Simulation summary

## Zn₃Cd₂MgS₆ (P31m, trigonal), (101̄0) surface plane, 11.7 Å film
HSE06 results
theoretical E_g (direct): 3.364 eV